hydroxylated α-cristobalite SiO₂(101) with 4.9 single silanols per nm², reaction O-SiMe3* + Si2Cl6 → O-Si(SiCl3)Cl2* + SiMe3Cl (inhibitor's displacement; following O-H* + SiMe3(NMe2) → O-SiMe3* + HNMe2; the grafted Si is bonded to one O of the surface; SiCl3 = trichlorosilyl), cell cross-section 1.63 nm² parallel to the surface; RPBE//r²SCAN+rVV10 (remark: not checked against measurements); barrier height referenced to the adsorbed state: 3.64 eV; apparent activation energy (TS relative to the separated reactants): 4.15 eV; reverse activation barrier measured from the adsorbed final state: 3.89 eV; overall activation energy, largest rise from any state to a later one, with desorption included: 4.15 eV
clean Si(111)-(2×2) with adatoms, reaction Si2H6(g) → SiH3* + SiH3* (dissociative adsorption; SiH3 goes to the Si adatom and SiH3 to the Si rest atom) at an adatom and the nearest rest atom (bare Si and bare Si), cell cross-section 1.54 nm² parallel to the surface; RPBE//r²SCAN+rVV10 (remark: r2SCAN+rVV10 missed its lab check on barriers); barrier height referenced to the adsorbed state: 0.51 eV; apparent activation energy (TS relative to the separated reactants): 0.71 eV; activation energy of the reverse reaction: 2.19 eV; max(E_j − E_i) over all states i and later states j of the reaction path: 0.71 eV